Within r²SCAN+rVV10, the polar Pca2₁ phase of Hf<sub>0.5</sub>Zr<sub>0.5</sub>O<sub>2</sub> with 6.25 cat.% Gd and compensating vacancies on 1.56% of O sites (cell relaxed to zero stress, single Hf<sub>15</sub>Zr<sub>15</sub>Gd<sub>2</sub>O<sub>63</sub> SQS, all units switched together through Pbcm, oxygen penetrating the cation planes) (remark: 4f levels left out) is found to have a volume per cation site (at the transition state) of 33.22 Å³ and a calculated band gap (at the transition state) of 3.86 eV.